Computed values

- a-InGaZnO4 at a low density of 4.75 g/cm³, O atom (bonded to 2 In and 2 Ga at 1.88 to 2.27 Å), quenched, defect-free, sample ID 3: HSE06 on r²SCAN geometries (remark: such values missed their lab check; a learned potential made the glass) quadrupole coupling C_Q of ¹⁷O 2.55 MHz